With HSE06, we obtain for bismuth telluride (No. 11) a theoretical smallest direct gap of 1.457 eV. When Bi2Te3 (R-3m) is measured, the smallest direct gap is 0.18 eV.
With PBEsol, we obtain for Ti4GaSn (No. 12) a density of states within about 0.2 eV of the Fermi level of 0.720 states/eV per atom, a shear modulus (Hill average) of 63.66 GPa, a Young's modulus (Hill average) of 163.6 GPa, a Drude plasma energy (mean over directions) of 3.283 eV, a resistivity times mean free path, ρλ (mean over directions) of 16.81 10⁻¹⁶ Ω m² and a Poisson's ratio (Hill average) of 0.285.
With HSE06, we obtain for PrAgO (No. 129) a volume of 20.6 Å³/atom.
Calculations on Mn2NiPt9 (No. 164) ((0001)-plane biaxial strain: +1.6%) with HSE06 yield a theoretical band gap of 0.00 eV.